Calculated properties

Ti3Ni2Au3 (#189), Pt(Au), substitution level 1/9
functional: HSE06
DOS near E_F (about ±0.4 eV): 0.483 states/eV per atom

LaAu2ZnAl2(11-20) surface (#164), film thickness 4.4 Å
functional: HSE06
DOS near E_F (about ±0.2 eV): 0.616 states/eV per atom

W2MoCrC3N (#1)
functional: PET-OMat-S (machine-learned potential)
B_0: 349 GPa

Pt5Al(110) surface (#123), film thickness 9.8 Å
functional: mBEEF
calculated electronic band gap: 0.00 eV

NaAlSe2 (#122)
functional: HSE06
a-axis length: 6.574 Å
c: 9.792 Å

Zn4SSe2Te(11-20) surface (#160), film thickness 10.0 Å
functional: r2SCAN
surface formation energy: 0.33 J/m²

YCoSi (#129), Sc(Y), substitution level 1/8
functional: PBEsol
DOS near E_F (about ±0.4 eV): 0.832 states/eV per atom
spin polarization ratio near the Fermi energy: 0.88 %
net spin magnetic moment per cell: 0.301 Bohr magnetons
max. atomic spin moment m_s: 0.015 Bohr magnetons

Y2Ge3N4O3(100) surface (#113), film thickness 7.8 Å
functional: PBEsol
surface formation energy: 1.94 J/m²